r²SCAN predicts that a (011)-oriented surface of calcium plumbate (Ca2PbO4) (space group #55) has an ionisation potential from a semi-local functional of 4.93 eV and a semi-local DFT electron affinity (EA) of 2.97 eV.
r²SCAN gives the (110) surface of rutile GeO2 (space group P42/mnm) an ionisation potential from a semi-local functional of 8.44 eV and a semi-local DFT electron affinity (EA) of 5.93 eV.